DFT results

We ran rigid-ion Morse (force field) on TiO2-B (+1% uniaxial strain along [100]) (remark: doubtful: it relaxed to a cell whose proportions differ from the given one's by over 8%) and found that its strain energy is 0.126 meV atom⁻¹ and its uniaxial stress σ (positive in tension) is 0.377 GPa.
We ran vdW-DF-C09 on BaAuAg (C2/m) (-0.75% uniaxial strain along [100]) and found that its density of states within about 0.2 eV of the Fermi energy is 0.393 states/eV per atom.